With DFT (PBEsol), we obtain for N in an interstitial site of the Σ3 (112)[1-10] symmetrical tilt boundary in CsCl-structured IrAl (solute coverage of one atom per 0.88 nm²) (remark: not checked against measurements) a lowest segregation energy relative to an interstitial site in bulk IrAl (negative = favored) of -1.73 eV.